formula	space group	system	functional	E_vac − E_VBM [eV]	observed
Ti2Si2O7	#12	(110) slab	r²SCAN	4.49	-
Ca2PbO4	#55	(111) slab	r2SCAN+rVV10	5.38	-
rocksalt BaS	#225	(100) slab	r2SCAN+rVV10	4.44	BaS (cubic, Fm-3m): ionisation energy 4.9 eV (298 K, photoelectric threshold)
hexagonal Y(OH)3	P63/m	(10-10) surface	r2SCAN+rVV10	6.05	-
Bi2InSe4I	#63	(001) slab	r2SCAN+rVV10	6.63	-
T2-MgAl2C2	-	(0001) slab	r²SCAN	4.01	-
ZrSnTe4	#36	(010) slab	r²SCAN	4.75	-
In2AlAsS3	Cm	(010) surface	r2SCAN+rVV10	5.96	-